Sr3GaN3 (space group P63/m); DFT-r2SCAN; lowest formation energy of an AB + BA antisite defect pair 4.06 eV